Simulation summary

* TiHg2Cu3 (#164): DFT-LDA (remark: doubtful: it includes the strain energy of another functional's geometry) formation energy per atom 0.04 eV per atom
* CaSc2Pt3 (#123): SOGGA formation energy per atom -1.04 eV per atom
* BaPdAlGa (R3m): PET-MAD-S 1.6 (machine-learned potential) formation energy per atom -0.62 eV per atom
* Nb3Te (Pm-3n): MS-PBEl formation energy per atom -0.26 eV per atom